Calculated properties

## prereaction complex for HF(g) + Si(NH2)(OSiH3)3(g) → NH3(g) + SiF(OSiH3)3(g), singlet; second reactant: a molecular model of an amino group on oxide; surface modeled: silicon oxynitride
PBE0-D3(BJ)//ωB97X-D3(BJ) results
remark: not checked against measurements
enthalpy at 298 K relative to the separated reactants: -43.9 kJ/mol

## reactant-side complex (gas-phase protolysis, InF3 + CH3OH → In(CH3O)F2 + HF), spin-zero state
ωB97M-V//ωB97X-D3(BJ) results
remark: not checked against measurements
enthalpy at 298 K relative to the separated reactants: -108.3 kJ/mol